{"formula": "bare (10-10)-oriented AlN surface", "case": "ordered monolayer of the phosphonic acid C12H11O3P (R-PO(OH)2 → RPO3H* + H*, R = biphenyl-4-yl, H* on a surface anion), 3.24 molecules per nm², 1 per cell", "xc": "optB88-vdW on rev-vdW-DF2 geometries", "remark": "this kind of calculation missed its lab check; such changes were mostly too negative; protons moved, so the layer isn't quite the equation's product", "change in work function on coating (the step in the vacuum level, with no band bending) [eV]": 1.08}